Computed values

crystal, symmetry, case, functional, remark, result
HfZrGe2, R-3m, "neutral Hf-on-Zr antisite, 28-atom cell", rev-vdW-DF2, -, electronic density of states near the Fermi level (within about 0.4 eV) 0.266 states/eV per atom
trigonal Hf3Zr2S8Te2, P-3m1, "P_S (site 1 of 4), on 1 of 32 sublattice sites", DFT (r2SCAN), -, electronic density of states near the Fermi level (within about 0.4 eV) 0.148 states/eV per atom
hexagonal La2PtAs2, P63/mmc, "Bi_As (6-fold site), on 1 of 12 sublattice sites", DFT (r2SCAN), -, electronic density of states near the Fermi level (within about 0.4 eV) 0.184 states/eV per atom
Ge13Si, R3, "neutral Ge vacancy (site 2 of 5), 42-atom cell", hybrid DFT (HSE06), -, computed largest E_g near the Fermi energy 0.244 eV; computed occupied-unoccupied gap 0.000 eV
AuGaBrI3, P1, -, DFT (LDA), doubtful, directional harmonic mean hole mass ⟨1/m_h*⟩⁻¹ 0.765 m0
orthorhombic CrIr5, Cmmm, "Mo_Cr, on 1 of 6 sublattice sites", hybrid DFT (HSE06), -, electronic density of states near the Fermi level (within about 0.4 eV) 0.600 states/eV per atom; spin polarization P close to the Fermi level 20.96 %; total spin moment per cell 6.832 μB; maximum atom-resolved spin moment 3.013 μB
monoclinic MgGa2Se2Te2, C2, -, DFT (r2SCAN), -, Debye temperature from elastic constants 213.5 K
HfSe3, P21/m, "C substituting for Se (site 1 of 3), 1 in 24", r2SCAN+D3(BJ), -, a-axis length 5.364 Å; cell length b 3.766 Å; length of lattice vector c 9.417 Å; mean nearest-neighbor distance d_NN of the dopant site 1.945 Å; change in average atomic volume 0.126 %